## Ti₃S₂O₄ in C2/m
rVV10 results
remark: doubtful: the cell and its end members may not have kept one structure
energy relative to the composition-weighted average of TiS₂ and TiO₂ in their P-3m1 forms: 11.04 meV/atom